Simulation summary

| Compound | Symmetry | System | Method | Remark | γ$_{surf}$ [J/m^2] |
|---|---|---|---|---|---|
| La2PtAs | Cmcm | (010) surface, 11.8 Å film | DFT-r2SCAN | - | 0.60 |
| (100) Mg$_3$La$_2$Co$_2$ surface | No. 12 | 14.9 Å slab | MACE-MPA-0 (machine-learned potential) | - | 0.58 |
| (110) SrSc$_4$Ni$_5$ surface | No. 123 | 9.0 Å slab | DFT-HSE06 | doubtful: it includes the strain energy of another functional's geometry | 1.06 |
| (110) MoCu$_5$ surface | No. 123 | 5.4 Å slab | HSE12s | doubtful: it includes the strain energy of another functional's geometry | 1.79 |
| (100) SrCl$_4$ surface | No. 2 | 20.3 Å slab | PBEsol+D3(BJ) | doubtful: it includes the strain energy of another functional's geometry | 0.28 |
| (100) ScCoC$_2$ surface | No. 129 | 8.3 Å slab | MACE-MPA-0 (machine-learned potential) | - | 2.04 |
| (110) HfZr$_2$Cu surface | No. 123 | 11.1 Å slab | MACE-MPA-0 (machine-learned potential) | - | 1.58 |
| (11-20) Ca$_2$RhAl surface | No. 160 | 8.4 Å slab | DFT-PBEsol | - | 0.87 |
| (10-10) Ti$_2$NiAl$_3$ surface | No. 194 | 8.8 Å slab | MEAM (force field) | - | 1.89 |
| Ga2Al2NP3 | Cm | (010) surface, 9.1 Å film | WC | doubtful: it includes the strain energy of another functional's geometry | 0.75 |
| AgInSe2 | R3m | (11-20) surface, 4.3 Å film | vdW-DF-C09 | doubtful: it includes the strain energy of another functional's geometry | 0.36 |
| (010) Sc$_3$GeTe$_2$ surface | No. 70 | 8.5 Å slab | HISS | doubtful: it includes the strain energy of another functional's geometry | 0.59 |
| CaYCu2Ga4 | Amm2 | (110) surface, 8.9 Å film | r2SCAN+D3(BJ)-ATM | - | 1.50 |
| (001) ScSbO$_4$ surface | No. 14 | 7.9 Å slab | SCAN+rVV10 | doubtful: it includes the strain energy of another functional's geometry | 1.76 |
| Hf2Ni3Cu4 | C2/m | (001) surface, 12.0 Å film | DFT-HSE06 | doubtful: it includes the strain energy of another functional's geometry | 1.57 |
| (10-10) CaMg$_3$ surface | No. 194 | 11.7 Å slab | DFT-r2SCAN | - | 0.63 |
| (110) Y$_3$PdZn$_2$ surface | No. 123 | 5.0 Å slab | DFT-PBEsol | - | 1.21 |
| (110) MgTiTa surface | No. 129 | 6.9 Å slab | PET-MAD-S 1.6 (machine-learned potential) | - | 1.76 |
| (010) orthorhombic europium(III) fluoride surface | - | 10.5 Å slab | DFT-r2SCAN | - | 0.59 |
| (001) TaGe surface | No. 198 | 10.2 Å slab | DFT-HSE06 | doubtful: it includes the strain energy of another functional's geometry | 2.10 |
| (11-20) Sc$_4$Au$_3$In surface | No. 166 | 9.6 Å slab | DFT-HSE06 | doubtful: it includes the strain energy of another functional's geometry | 1.13 |
| ilmenite NiTiO3 | R-3 | (11-20) surface, 5.0 Å film | r2SCAN+rVV10 | not the ground state; doubtful: it includes the strain energy of another functional's geometry | 1.74 |
| (110) Ba$_5$Mg$_4$Ga surface | No. 123 | 8.8 Å slab | DFT-PBEsol | - | 0.48 |
| (100) TiIr$_2$ surface | No. 65 | 7.7 Å slab | vdW-DF | - | 2.94 |